First-principles data

PET-MAD-S 1.6 (machine-learned potential) predicts that sphalerite-type CdSe has a mean κ_lat (T = 300 K) of 10.29 W/m·K and a mean phonon thermal conductivity κph at 300 K, excluding phonon-isotope scattering of 10.67 W/m·K. In the lab, CdSe (P63mc) shows a thermal conductivity of 0.063 W/(cm K) (300 K).
r2SCAN predicts that BaSrPBr (space group R3m) has a static dielectric constant κ of 12.
r2SCAN predicts that Ir₇NiTa₄ (space group C2/m, no. 12) has a cell volume per atom of 15 Å^3/atom.
r2SCAN predicts that GaAlSc₂N₄ (space group C2/m, no. 12) (biaxially strained by +1.2% in the (001) plane) has a lowest ω_opt(Γ) (< 0 if imaginary) of 125.6 cm⁻¹, a relative permittivity εr (electronic contribution, averaged over directions) of 7.587 and a long-wavelength index of refraction (isotropic average) of 2.754.
PBEsol gives MgLu2O4 (space group Fd-3m) a hole effective mass (harmonic mean over directions) of 1.094 m0, a Hill-averaged shear modulus GH of 69.14 GPa, a VRH-averaged elastic modulus E of 176.8 GPa, an elastic stiffness c11 of 210.5 GPa and an elastic stiffness c12 of 94.53 GPa.
HISS+SOC predicts that ZnHgBe₂Te₄ (space group P3m1, no. 156) has a lowest ω_opt(Γ) (< 0 if imaginary) of 27.88 cm⁻¹.
r2SCAN predicts that Hg₂Cd₂MgSe₅ (space group I4̄m2, no. 119) has a cell volume per atom of 29 Å^3/atom.
PET-OMAD-S (machine-learned potential) predicts that Nb₃Ti₅ (space group P4/mmm, no. 123) (remark: without LO-TO splitting) has a highest-frequency Γ mode without LO–TO splitting of 230 cm⁻¹.